First-principles data

Within MACE-MPA-0 (machine-learned potential), ordered IrIn0.5Al0.5 [P4/mmm] is found to have a ΔE_f of -0.49 eV atom⁻¹.

Ba2TlTaO6 [Fm-3m] was studied in MACE-MPA-0+D3(BJ) (machine-learned potential), where its ΔE_f equals -2.65 eV atom⁻¹.